Calculated properties

Ga₂AlAsSb₂ (P3m1, #156) by PET-OMat-S (machine-learned potential) => formation energy -0.2 eV/atom
Zr₁₁VO₂₄ (Pmm2, #25), +3% biaxial strain in the (001) plane by CHGNet 0.3.0+D3(BJ) (machine-learned potential) => energy relative to the unstrained cell 24.73 meV/atom, mean in-plane stress, positive in tension 11.05 GPa
Li₆CuGa (P6̄m2, #187) by DFT (LDA) (remark: without LO-TO splitting) => highest zone-center phonon frequency 469 cm-1
delta-TaN by SCAN => density of states within about 0.2 eV of the Fermi level 0.393 states/eV per atom, mean Fermi velocity 10.06 10⁵ m/s
Ga₃AlPAs₃ (Cm, #8), +1.6% biaxial strain in the (010) plane by GFN1-xTB (tight binding) => volume 24 Å³/atom
Zr₂VN₃ (P3̄m1, #164) by DFT-PBE (remark: doubtful) => density of states within about 0.2 eV of the Fermi level 0.529 states/eV per atom
SnGe3O8 (C2/m), +1% biaxial strain in the (001) plane by PBE0@PBE => computed band gap 3.2 eV
beta-tin Si (I41/amd) by DFT (LDA) => density of states within about 0.2 eV of the Fermi level 0.351 states/eV per atom, mean Fermi velocity 12.81 10⁵ m/s